With PET-MAD-S 1.6 (machine-learned potential), we obtain for cubic AlGa₃P₄ [P-43m] a polycrystalline longitudinal elastic wave velocity v_l of 6.253 km s⁻¹, a transverse elastic wave velocity in the polycrystal of 3.643 km s⁻¹ and an elastic-constant Debye temperature T_D of 440.9 K. With r2SCAN, we obtain for a (100) slab of orthorhombic hafnium(IV) oxide (HfO₂) [Pca2₁] (film thickness 10.5 Å) an ionization potential (IP) of 7.4 eV. Calculations on a (010) slab of monoclinic In₄AlP₃Sb₂ [Cm] (film thickness 8.5 Å) with revPBE+D3(BJ) (remark: doubtful: it includes the strain energy of another functional's geometry) yield a surface formation energy of 0.8 J/m2. Calculations on monoclinic In₂Ga₂MgCdO₈ [Pm] with PBE yield a harmonic mean of the directional hole effective masses of 1.895 m_e. With PBEsol, we obtain for a neutral vacant Mn site (13-fold site) in tetragonal dimanganese arsenide (Mn₂As) [P4/nmm] (24-atom supercell) an average outward displacement of the defect's nearest neighbors of 0.007 Å and a max. displacement of host atoms of 0.080 Å. Calculations on a thin film exposing the (10-10) face of magnesium monoxide (MgO) (~12 Å thick) with PBEsol yield a cell parameter a of 3.494 Å, a lattice constant b of 4.194 Å, a mean distance to the closest neighbouring atom of 1.996 Å and a z_max − z_min of the atomic positions of 10.04 Å. Calculations on a (110) slab of Heusler Ru₂FeSn (film thickness 8.7 Å) with r2SCAN (remark: doubtful: it includes the strain energy of another functional's geometry) yield a surface formation energy of 2.0 J/m2. Calculations on a Cd-on-Al substitution (site 2 of 3) in hexagonal MoAl₅ [P6₃22] (sublattice concentration 1/30) with r2SCAN yield a density of states within about 0.4 eV of the Fermi energy of 0.222 states/eV per atom. Calculations on orthorhombic calcium manganese oxide (CaMnO₃) [Pnma] with LDA (remark: not the ground state) yield a maximum atom-resolved spin moment of 2.579 Bohr magnetons. Experiment gives it an ordered moment of 2.6 μB (perovskite, for Mn, neutron diffraction). Calculations on a (110) slab of cubic cesium silicofluoride (Cs₂SiF₆) [Fm-3m] (film thickness 9.4 Å) with HSE06@PBE yield a calculated bandgap energy of 8.5 eV. With r2SCAN, we obtain for a neutral vacant Zr site (site 1 of 3) in monoclinic Hf₂Zr₃VN₆ [C2] (36-atom host supercell, chemical potentials taken from the elemental phases) (remark: doubtful: it includes the strain energy of another functional's geometry) a defect formation energy of 1.2 eV. Calculations on Ta substituting for Zr in ZrAl3 [C2/m] (1 in 8) with r2SCAN yield a density of states within about 0.4 eV of the Fermi energy of 0.258 states/eV per atom.